Pb2Se3S (Fmm2) by RPA@r2SCAN (remark: doubtful: the cell and its end members may not have kept one structure) → mixing energy relative to PbSe2 and PbS2 in the I4/mcm structure 6.545 meV/atom